Calculations on interstitial F next to interstitial H in zinc-blende SiGe (F-43m) (an ordered alloy, charge 0) with r2SCAN meta-GGA (remark: such values missed their lab check; one k-point can split like atoms by about 0.3 eV; the frozen core may make Si's shifts 10 to 20% too large) yield a Si 2p binding energy shift relative to defect-free bulk in the initial-state approximation (single atom 0.0 Å from the defect centre) of 0.50 eV, a ΔEB(Si 2p) relative to the perfect crystal (initial state, mean of 3 atoms 3.5 Å from the defect centre) of -0.06 eV and a ΔEB(Si 2p) relative to the perfect crystal (initial state, mean of 3 atoms 4.5 Å from the defect centre) of 0.08 eV.

With r2SCAN+rVV10, we obtain for a free-standing Hf0.5Zr0.5O2 slab (parent phase: polar orthorhombic Pca21, orientation: (011), cation layers: 8) (polar axis c, Hf and Zr in alternate planes, at +3% biaxial strain, bare, faces named by its polarization as cut) (remark: not checked against measurements; the film left that phase as it relaxed, and what it became depends on the search) an effective coordination number in cation layer 7, counted from the positively polarized surface of 6.1 and an effective coordination number in cation layer 8, counted from the positively polarized surface of 5.3.